Simulation summary

1. gallium(II) chloride (GaCl₂) [Pnna], (001) surface plane, 14.2 Å thick: WC ionization potential 6.81 eV
2. PtP₂SnSe₆ [C2], sheet, 1L: HSE06@PBE calculated smallest direct gap 1.596 eV